{"compound": "thermal atomic layer deposition of Mo on the (321) face of molybdenum from dicarbonyl(η5-cyclopentadienyl)nitrosylmolybdenum and then H2", "system": "doses: 10 Pa for 2 s then 100 Pa for 10 s, with 5 s purges", "method": "a mean-field microkinetic model on rev-vdW-DF2 (worse than guessing on published processes)", "remark": "this model missed its lab check; every site acts as a step edge in the model; the model has no sink for the precursor's carbon, so any that stays limits growth; saturation is unsure, as dense layers rebuild the surface; no growth of Mo, with solid MoC favoured; that may be false, as this functional puts deposition too far uphill; not yet steady", "net per-cycle Mo growth at 100 °C [atoms/nm²]": 0.010}